At the DD-PBE0 on HSE06 geometries level, the Al–Ge complex (Al_Y–Ge_Y) in bixbyite yttrium(III) oxide (charge 0, spin 1/2, on the Y site with 6 O at a mean 2.28 Å and the Y site with 6 O at a mean 2.28 Å, about C1 symmetry, nucleus: O with 3 Y at 2.17 to 2.25 Å, 2.58 Å from the atom with the most spin) (remark: this charge is never the stable one) shows a ¹⁷O hyperfine coupling (Axx + Ayy + Azz)/3 of -41.8 MHz, an axial component of the ¹⁷O hyperfine tensor, (A∥ − A_iso)/2 of -9.93 MHz, a quadrupolar coupling constant χ of oxygen-17 of -1.85 MHz and a spin density integrated over the atom's Voronoi cell of 0.074 electrons.
According to optB88-vdW//rev-vdW-DF2, Si3H8* → SiH3SiH2SiH2* + H* on I-precovered, Si-terminated TaSi2(10-12) (6.5 I/nm²) (1.53 nm² of surface per periodic cell) (remark: the same calculation in rev-vdW-DF2 missed its lab check on clean surfaces' barriers; the surface itself rearranges; an adsorbed state may be short-lived; it may split as it lands; the search may have missed a lower arrangement of the layer; the barrier may be far too high, as the top wasn't joined to the reactant; no saddle, as the path falls straight to the products; further bonds break past the saddle) has a barrier along the proposed path, relative to the adsorbed reactant of 2.19 eV.
At the PBE0-D3(BJ)/SMD//B3LYP-D4 level, W–O bond cleavage in WO2(OH)-OWO2OH (a cluster model of WO3) by HF2⁻ in aqueous solution (1 extra explicit water, etchant concentration 1 mol dm⁻³, route on which the metal binds the new group first) (remark: this method missed its lab check; the change with temperature is unreliable; the metal has fewer neighbors than in many solids, so may react far more easily than its film; the metal may hold too few waters; with so few waters the barrier may be far off; ωB97M-V's barriers on metals are below measured ones; forms with a further bridge, which can be much lower, were left out) shows a log10 of the per-bond transition state theory rate in s⁻¹ at 80 °C in 1 M etchant of 7.2.
According to rev-vdW-DF2, TiI4 adsorbed on Al-terminated Al3Ti(110) precovered with 3.6 CH3CH(CH2)CH3 per nm² (1.4 nm² cell) (remark: it may split as it lands) has a q_ads (Bader) of -0.14 e, a ΔΦ (after minus before adsorption) of 0.36 eV and a harmonic ν_max of the adsorbate of 314 cm^-1.
At the r2SCAN+rVV10 level, a rearranged form of fluorinated α-Al2O3(1-102), with terminal F and bridging F, after replacing 4.9 O per nm² by 2 F each (1.22 nm² cell) (remark: a rebuilt layer, which a real surface needn't reach) shows an average Bader charge on added F atoms coordinated to 2 Al of -0.89 e and a mean bonded F-Al interatomic distance, added F attached to 2 Al of 1.833 Å.
At the RPBE//rev-vdW-DF2 level, the dissociation of adsorbed HF into adsorbed F and H on Al-terminated Ni2Al3(10-11) shows an energy barrier for the surface reaction from the adsorbed initial state of 0.09 eV and an apparent activation barrier, referenced to the gas-phase reactant of -0.05 eV.
According to LAK on r2SCAN geometries, an H atom (neighbours Ga at 1.77 Å (which has 4 O), In at 2.14 Å (5 O), In at 2.30 Å (6 O); nearest O at 2.39 and 2.44 Å) at interstitial H (charge -1; as H on metal; nearest metals Ga at 1.8 Å, In at 2.1 Å, In at 2.3 Å, In at 3.0 Å and Ga at 3.3 Å) in amorphous indium gallium oxide with an atomic In:Ga ratio of 1:1 (remark: such values missed their lab check, which had only other elements; a learned potential made the glass; usually not the lowest form at this charge) has a nuclear quadrupole coupling constant C_Q of ²H of 0.033 MHz and an asymmetry parameter of the nuclear quadrupole interaction of 0.83.
At the ωB97M-V/C-PCM//B3LYP-D4 level, the Si-C bond-breaking step in wet etching of low-k SiCOH (modeled by the Si(OSiH3)(OH)2-CH3 cluster) by H3PO4 in water (1 M etchant, +3 explicit H2O, direct reaction, no adduct formed) (remark: this method missed its lab check; a lower path may exist) shows a largest free energy barrier at 25 °C measured from the reactants or any preceding minimum of 182.8 kJ mol⁻¹ and a log10 of the per-bond transition state theory rate in s⁻¹ at 25 °C in 1 M etchant of -19.2.
According to HSE06, an O vacancy holding one H (charge 0; as H on metal; the missing O was bonded to 1 In and 2 Ga; nearest metals Ga at 1.8 Å, Ga at 2.2 Å, In at 2.2 Å, Ga at 2.9 Å and Ga at 3.3 Å) in amorphous indium gallium oxide with an atomic In:Ga ratio of 1:5 (remark: not checked against measurements; a learned potential made the glass; it may ionize in a larger cell) has an energy relative to the average of the two neighboring charge states (positive if this form is never stable) of 1.86 eV.
At the HSE06 level, interstitial H near the interface of pseudomorphic Ge on Si(001) (7.3 Å into Ge from interface 1, 2 Ge bonds at q = +1, 1 Ge bonds at q = -1) (remark: one site in one model) shows a net spin magnetic moment in charge state -1 of 0.00 μ_B, a d(H–Ge), shortest bond of the H atom, q = -1 of 1.692 Å and an intrinsic atomic orbital (IAO) partial charge of H in charge state -1 of -0.19 e.
According to LAK on r2SCAN geometries, an O atom (bonded to 3 In and 1 Zn; 3.26 Å from the defect) at interstitial H (charge +1; as a hydroxyl; nearest metals In at 2.7 Å, In at 2.8 Å, Zn at 2.9 Å, Zn at 2.9 Å and Ga at 3.1 Å) in a-InGaZnO (In:Ga:Zn = 1:1:2) (remark: such values missed their lab check; a learned potential made the glass) has a ¹⁷O quadrupolar coupling constant C_Q of 2.39 MHz.
At the harmonic transition-state theory on RPBE//rev-vdW-DF2 level, MoCl4* dissociation to MoCl3* + Cl* on O/Mo(321) with 10.8 O atoms/nm² (1.11 nm² of surface per periodic cell) (remark: the layer rearranges into a higher form than its reference, and a lower one may exist; may be too fast, as any rise to the separated fragments isn't counted) shows a log₁₀ of the reaction probability per gas-surface collision at 300 °C, without blocking by the layer of 0.0.
According to r²SCAN, O diffusion along the coincidence interface of Ir(111) with Si-terminated 3C-SiC(111) (matched at 4:3 surface cells, rotated by 30°, SiC strained by 1.9% and 1.9%) (remark: this method missed its lab check; an idealized interface) has a Q ∥ [-101] (incl. any defect formation) of 1.91 eV, a Q ∥ [1-21] (incl. any defect formation) of 1.91 eV, a minimum activation energy over directions, referenced to bulk diffusion of -0.95 eV and an activation energy in the easiest direction minus the bulk value, plus the segregation energy of -3.39 eV.
According to DD-PBE0 on r2SCAN geometries, Ni_i in amorphous LaAlO3 (total charge +3, EF halfway between the band edges, sample mean over cells with the metal at each cell's lowest-energy site) (remark: not checked against measurements; a learned potential made the glass) has an incorporation energy relative to an isolated Ni atom of -1.26 eV.
At the ωB97M-V/SMD//B3LYP-D4 level, the first intermediate in the aqueous cleavage of the Si-N bond of Si(NH2)(OH)2-N(SiH3)2 (a cluster model of silicon nitride) by HF2⁻ with NH4⁺ (3 further explicit waters, etchant at 1 mol/L, its parts already together, associative path; at this point: adduct) shows a Wiberg bond order (WBO) of the silicon–nitrogen bond to the leaving group of 0.69, an IAO partial charge of the central Si of 1.85 e, a leaving-nitrogen IAO charge of -1.34 e and a Wiberg bond index of the newly formed Si–F bond of 0.48.
According to ωB97M-V/SMD//B3LYP-D4, the first intermediate of Si–N bond scission in SiF3-NHSi(CH3)3 (SiCN cluster model) by H3PO4 in water (3 further explicit waters, etchant at 1 mol/L, associative path; at this point: adduct) has a Wiberg bond order (WBO) of the silicon–nitrogen bond to the leaving group of 0.83, an IAO partial charge of the central Si of 1.96 e, a leaving-nitrogen IAO charge of -1.18 e and a Wiberg bond index of the newly formed Si–O bond of 0.45.
At the DD-PBE0 on HSE06 geometries level, the As–Mg complex (As_N–Mg_Ga) in hexagonal gallium mononitride (charge 0, spin 1/2, about C3v symmetry, nucleus: Mg with 4 N at 1.99 to 2.46 Å and 1 As at 2.52 Å, part of the defect, 2.52 Å from the atom with the most spin) (remark: the isotropic part lacks core polarization) shows a ²⁵Mg isotropic hyperfine coupling constant of 5.37 MHz and an anisotropic ²⁵Mg hyperfine coupling constant b (A∥ = a + 2b) of -1.57 MHz.
According to r2SCAN-D4//rev-vdW-DF2, solid Fe(C7H9O2)3 (C7H9O2 has SMILES CC(=O)C1=C([O-])CCC1) (molecular crystal, space group P21/c, Z = 4 in the primitive cell, hypothetical structure based on the Al analogue) (remark: the same calculation in rev-vdW-DF2 missed its lab check on differences between like compounds) has an electronic sublimation energy (no vibrational corrections) of 176.5 kJ mol⁻¹, a heat of sublimation at 298 K (approximated as static energy − 2RT) of 171.5 kJ mol⁻¹ and a D4 dispersion correction to the static sublimation energy of 102.1 kJ mol⁻¹.
At the LC-ωPBE-D3(BJ)/SMD//B3LYP-D4 level, the reaction in which H3PO4 cleaves the B–O bond of the borosilicate glass model fragment B(OH)2-OSi(OH)3 in an aqueous medium (plus 4 explicit H2O, etchant conc. 1 M, proceeding associatively) (remark: this method missed its lab check; the change with temperature is unreliable) shows a log10 of the per-bond transition state theory rate in s⁻¹ at 80 °C in 1 M etchant of 3.2 and a log10 of the per-bond transition state theory rate in s⁻¹ at 160 °C in 1 M etchant of 3.0.
At the RPBE//rev-vdW-DF2 level, the reaction Al(N(CH3)2)Cl2* → Al(N(CH3)2)Cl* + Cl* on Al-terminated NiAl(100) shows an energy barrier for the surface reaction from the adsorbed initial state of 0.23 eV and an apparent activation barrier, referenced to the gas-phase reactant of -1.63 eV.
At the harmonic transition-state theory on rev-vdW-DF2 level, the reaction of adsorbed Mo(NH)I3 to form adsorbed Mo(HI)NI2 at the molybdenum/nitrogen-terminated (001) face of beta-phase Mo2N (remark: this method missed its lab check on barriers; the program warned about an electronic state; only an estimate, as no saddle converged) shows a log10 of the forward rate constant in s⁻¹ at 200 °C of -11.5, a log10 of the forward rate constant in s⁻¹ at 300 °C of -6.9 and a log10 of the forward rate constant in s⁻¹ at 400 °C of -3.6.
At the rev-vdW-DF2//r2SCAN+rVV10 level, the etch step (*N)2(*NH)Si(NH2) + HF(g) + H2O(g) → (*N)(*NH)SiF(NH2) + *NH + H2O(g) (HF breaking the Si-N back bond (to *N), with H2O as the proton's relay) on β-Si3N4(0001) with 6.0 NH2 and 6.0 NH per nm² (1.50 nm² cell) (remark: not checked against measurements; a better way to the gas may need less) shows an energy of the desorbed gaseous product relative to its adsorbed state of 0.53 eV.
According to r2SCAN molecular dynamics, the recoil ejection of SiF from the surface of Si(110), with one H on each top Si atom, then modified (H replaced by F: 9.6 per nm²) (kick along the outward normal to the group SiF as a whole, which has 3 Si-Si bonds to the surface and whose Si lies 1.34 Å below the highest atom, 1.25 nm² cell at 0 K) (remark: not checked against measurements) has an est. post-escape outward K.E. of SiF (recoil energy 8.71 eV) of 0.08 eV and an est. post-escape outward K.E. of SiF (recoil energy 9.189 eV) of 0.72 eV.
At the r2SCAN+rVV10 level, the band of the Si-O stretch of OH bonded to Si (mixed with the motion of the slab's own bonds; bend of OH bonded to Si; the higher in wavenumber of 2 such; 2 modes per cell) at the reacting site before the step O-MoCl4* + SiH4 → O-MoHCl3* + SiH3Cl (earlier: MoCl5 binds at O-H and loses Cl as HCl) on α-cristobalite SiO2(101) slab bearing 4.9 single silanols (≡Si-OH) per square nanometer of surface (cell covering 1.6 square nanometres) (remark: such values missed their lab check in r2SCAN+rVV10) shows a lowest harmonic frequency in the band of 963 cm^-1 and a max. harmonic freq. in the band of 969 cm^-1.
According to PBEsol, the band of the skeletal bend at Mo bonded to four F and three O (mixed with the Mo-F stretch of F bonded to Hf and Mo; skeletal bend at Hf bonded to two F and six O; one mode per cell) at the reacting site after the step O-MoF5* + H2O → O-MoF4(OH)* + HF (earlier: MoF6 binds at O-H and loses F as HF) on hydroxylated (-111)-oriented monoclinic HfO2 surface with 2.3 × 10¹⁴ terminal and 2.3 × 10¹⁴ bridging OH per cm² (cell covering 1.3 square nanometres) (remark: such values missed their lab check in r2SCAN+rVV10; other bonds also changed, which the equation doesn't show; the product may have lower forms; less sure, as it couples to atoms that were held) has a harmonic wavenumber of 350 cm^-1.
At the HSE06 (relaxed in HSE06) level, one extra H2O molecule (intact or dissociated into two OH groups) in amorphous In-Ga-Zn-O (In:Ga:Zn = 2:1:2) (at a site beside a void where it rests at charge 0 as two hydroxyls, with O bonded to Ga at 1.85 Å, Zn at 1.97 Å, and O bonded to Zn at 2.01 Å, In at 2.13 Å, Fermi level at the conduction band minimum, against water vapour) (remark: a learned potential made the glass; not checked against measurements, and a related check on crystals missed; without dispersion; one site in one model) shows a ΔEf (charge 0) of -0.80 eV.
According to HSE06 on r2SCAN+rVV10 geometries, polar orthorhombic (Pca21) HfO2 with Y on 6.25% of the cation sites and H on 3.12% of the anion sites (stress-free, one quasi-random Hf30Y2O62H2 cell, uniform polarization reversal with the polar and spacer layers swapping roles) (remark: not checked against measurements; may be too low, as this method's own top may lie elsewhere; another path to the same state is lower) has a switching barrier Eb of 57.5 meV per formula unit.
According to DD-PBE0 on HSE06 geometries, the La–N complex (La_Zr–N_O) in zircon-type ZrSiO4 (charge +1, spin 1/2, about C1 symmetry, nucleus: Zr with 8 O at 2.08 to 2.33 Å, 4.25 Å from the atom with the most spin) (remark: a lower, rearranged state exists) has a ⁹¹Zr nuclear quadrupole coupling constant (NQCC) of -31.0 MHz and a spin density integrated over the atom's Voronoi cell of 0.005 electrons.
According to LAK ΔSCF on r2SCAN geometries, a Ga atom (neighbours O at 1.90, 1.92, 2.00 and 2.00 Å; H at 1.61 Å; nearest metal Ga at 2.93 Å; 1.61 Å from the defect) at an O vacancy with one H 2.1 Å away (charge -1; as H on metal; the missing O was bonded to 3 Ga; the metals nearest to the vacant site are Ga at 1.5 Å, Ga at 1.6 Å, Ga at 2.1 Å, Ga at 3.2 Å and Zn at 3.3 Å) in amorphous gallium zinc oxide with an atomic Ga:Zn ratio of 5:1 (remark: not checked against measurements; a learned potential made the glass; metals trap two of the electrons; without the cell's charged background, about 0.2 eV higher per unit of positive charge) has a Ga 2p core-level binding energy shift relative to the Ga average in the defect-free film of -0.22 eV.
According to optB88-vdW//rev-vdW-DF2, CH3CHCH2* → CH3CHCH* + H* on Al/Cu-terminated η2-CuAl(001) (axes b < c < a) (remark: the same calculation in rev-vdW-DF2 missed its lab check) has an energy barrier for the surface reaction from the adsorbed initial state of 1.25 eV and an apparent activation barrier, referenced to the gas-phase reactant of -0.13 eV.
According to PBE0-D3(BJ)//ωB97X-D3(BJ), the reactant complex of the gas-phase ligand exchange Ni(tmeda)Cl2 + Al(C2H5)3 → Ni(tmeda)(C2H5)Cl + Al(C2H5)2Cl (triplet; tmeda: tetramethylethylenediamine) (remark: not checked against measurements) has an enthalpy relative to the separated reactants at 298 K of -86.4 kJ mol⁻¹.
According to r²SCAN, an O atom (bonded to 4 Zn; 3.29 Å from the defect) at interstitial H (charge +1; as a hydroxyl; nearest metals Zn at 2.3 Å, Zn at 2.3 Å, Zn at 2.6 Å, Zn at 2.6 Å and Zn at 2.7 Å) in amorphous indium zinc oxide with an atomic In:Zn ratio of 1:5 (remark: such values missed their lab check; a learned potential made the glass) has a ¹⁷O quadrupolar coupling constant C_Q of 4.18 MHz and an asymmetry parameter of the nuclear quadrupole interaction of 0.11.